Simulation summary

r²SCAN+rVV10 predicts that orthorhombic Sn3S5 (Cmcm) has an average volume per atom of 22.7 Å3/atom.
r2SCAN predicts that cubic Y3ZrH8 (Pm-3m) has an average volume per atom of 11.0 Å3/atom.
r²SCAN+rVV10 gives LaHfSbO5 (P21/c) an average volume per atom of 13.8 Å3/atom.
r²SCAN+rVV10 predicts that monoclinic AgGeSiTe4 (C2/m) has an average volume per atom of 31.0 Å3/atom.
r²SCAN+rVV10 predicts that La2GeTe4 (P-4m2) has an average volume per atom of 30.9 Å3/atom.
r2SCAN gives monoclinic Ca2GaSnN3 (C2/m) an average volume per atom of 15.2 Å3/atom.
r2SCAN predicts that monoclinic La5Cu2As (P2_1/c) (no spin) has an average volume per atom of 28.1 Å3/atom.
r2SCAN predicts that Sr2AlSbO5 (Pc) has an average volume per atom of 16.0 Å3/atom.